Simulation summary

| Formula | Case | Theory | Arsenic-75 quadrupolar coupling constant CQ [MHz] | Spin-up minus spin-down electron count in the atom's Voronoi cell [electrons] |
|---|---|---|---|---|
| cubic gallium arsenide | Pt_Ga defect, charge -2, spin 1/2, about Cs symmetry, nucleus: As with 4 Ga at 2.45 to 2.47 Å, 6.1 Å from the atom with the most spin, mean of 2 alike | DD-PBE0 on HSE06 geometries | -12.9 | 0.024 |